We ran DFT-PBEsol on HgZnSiSe2S2 (#81) and found that its electron effective mass is 0.17 m_e. When Li2MnTa3O8 (#160) (ε_[0001] = +1%, uniaxial) is calculated with DFT-PBEsol, the volume per atom is 11 Å³ per atom. When SrBaHfZrO6 (#123) is calculated with DFT-PBEsol (remark: doubtful), the harmonic mean of the directional hole effective masses is 1.203 m_e. When B2 RuAl (#221) (under 3 GPa) is calculated with SCAN, the DOS within ~0.2 eV of E_F is 0.745 states/eV per atom and the mean Fermi velocity ⟨v_F⟩ is 5.906 10⁵ m/s.